Computed values

compound; space group; system; method; result
HfTi4Mo3Si8; Pmm2, No. 25; silicon-site carbon (CSi) (site 2 of 4), 1 out of 16; r2SCAN+D3(BJ); N(E) within ~0.4 eV of EF 0.552 states/eV per atom
SrRh6Sb3As; P-6m2, No. 187; -; DFT (r2SCAN); N(E) within ~0.4 eV of EF 0.450 states/eV per atom
La2CuO4; Cmce; -; WC; N(E) within ~0.4 eV of EF 0.172 states/eV per atom
TaNbCo3Al3; P4mm; -; DFT-PBEsol; "N(E) within ~0.4 eV of EF 0.826 states/eV per atom; spin polarisation near the Fermi level 1.45 %; largest atomic spin magnetic moment 0.142 μ_B"
TaNiSi; Pnma, No. 62; -; hybrid DFT (HSE06); N(E) within ~0.4 eV of EF 0.397 states/eV per atom
Zr3Co4Ge4; C2/m, No. 12; cobalt-site zinc (ZnCo), 1 out of 12; DFT (LDA); N(E) within ~0.4 eV of EF 0.692 states/eV per atom
TaNbMo2As8; Pm; -; DFT (LDA); N(E) within ~0.4 eV of EF 0.369 states/eV per atom
Rh2Pt; I4/mmm, No. 139; neutral platinum-on-rhodium antisite (PtRh), cell size N_atoms = 27; r2SCAN+SOC; N(E) within ~0.4 eV of EF 1.459 states/eV per atom
LaHf2Ir2; I4/mmm, No. 139; iridium-site platinum (PtIr), 5.56% Pt doping; DFT (r2SCAN); N(E) within ~0.4 eV of EF 0.774 states/eV per atom
SrMg4Pd2; P4_2/mnm, No. 136; -; SG4; N(E) within ~0.4 eV of EF 0.427 states/eV per atom
Sn2Te3; R-3m, No. 166; -; DFT (r2SCAN); N(E) within ~0.4 eV of EF 0.439 states/eV per atom
TiNiCu4Al2; Pmmm; neutral Ni-on-Ti antisite, 32-atom cell; r2SCAN+rVV10; N(E) within ~0.4 eV of EF 0.505 states/eV per atom